DFT results

SnZnS2 (R3m, rhombohedral) (+1.5% biaxial (0001) strain at constant perpendicular cell length) was studied in HSE06, where its theoretical energy band gap equals 1.67 eV.
YZrSb (I4/mmm, tetragonal) was studied in GAM, where its theoretical energy band gap equals 0.00 eV.
Within DSH, ordered In0.5Al0.5P0.5As0.5 (P3m1, trigonal) is found to have a theoretical energy band gap of 2.12 eV.
Within MVS, PbHgSSe (P3m1, trigonal) is found to have a theoretical energy band gap of 1.53 eV.
ScTiCu4GeAl (P4/mmm, tetragonal) was studied in HSE06, where its theoretical energy band gap equals 0.00 eV.
Within r2SCAN+D3(BJ), BaSn2N2 (R-3m, rhombohedral) (remark: doubtful: the gap is so narrow that the bands may be crossed or inverted) is found to have a theoretical energy band gap of 0.05 eV.
Within r2SCAN+rVV10, Ta2VSi2Ge (Cmmm) is found to have a theoretical energy band gap of 0.00 eV.
HfZrS3Se (Pm) (+2% uniaxial strain along [001], other dimensions held) was studied in HSE06+D3, where its theoretical energy band gap equals 1.65 eV.
Within HSE06, Mg5CdTe6 (Pm, monoclinic) is found to have a theoretical energy band gap of 2.83 eV.
AlCd (P-6m2) (1 + 1 superlattice) was studied in MS0, where its theoretical energy band gap equals 0.00 eV.
NaAlAsH (P63mc, hexagonal) (uniaxial [11-20] strain of +1%) was studied in DD-PBE0, where its theoretical energy band gap equals 2.92 eV.
Within LDA, Hf5Cd (P4/mmm) (+2% uniaxial strain along [100], other dimensions held) is found to have a theoretical energy band gap of 0.00 eV.
Zr3NbN4 (Pm-3m, cubic) was studied in LDA, where its theoretical energy band gap equals 0.00 eV.
Within PBEsol, VCoSi (F-43m, cubic) is found to have a theoretical energy band gap of 0.53 eV.
Within GW (G0W0@r2SCAN), MgCd3SeTe3 (Pmm2) is found to have a theoretical energy band gap of 1.91 eV.
Within mBJ, nickel(II) perrhenate (NiRe2O8) (P-3m1, trigonal) (+3% biaxial (0001) strain at constant perpendicular cell length) is found to have a theoretical energy band gap of 4.18 eV.
Within HISS, MnZnSn (P4/nmm, tetragonal) (remark: not the ground state) is found to have a theoretical energy band gap of 0.00 eV.
Within r2SCAN+D3(BJ)-ATM, MgCuAl (Imma, orthorhombic) is found to have a theoretical energy band gap of 0.00 eV.
Within HSE06, W2IrNi (P4/mmm) is found to have a theoretical energy band gap of 0.00 eV.
BaCd4La (F-43m) was studied in HSE12, where its theoretical energy band gap equals 0.00 eV.
Within PBEsol, TiPtAu2 (Cmcm, orthorhombic) is found to have a theoretical energy band gap of 0.00 eV.
Ni2PdSn (P63/mmc) was studied in LDA, where its theoretical energy band gap equals 0.00 eV.
Within HSE06, ZrCuGe2 (P4/nmm, tetragonal) is found to have a theoretical energy band gap of 0.00 eV.
Within DD-RSH-CAM, BaO (P63mc) (on the lattice of PbO) is found to have a theoretical energy band gap of 4.44 eV. In the lab, unstrained BaO (NaCl structure, Fm-3m) shows a band gap of 3.98 eV (2 K, direct, at X).